formula; symmetry; system; method; mean distance to the nearest neighbour [Å]; shortest distance from Fe to its first shell of neighbours [Å]; longest distance from Fe to its first shell of neighbours [Å]
Ag2FeCuP2O8; P-4; +3% uniaxial strain along [001], other dimensions held; r2SCAN; 1.731; 1.973; 1.973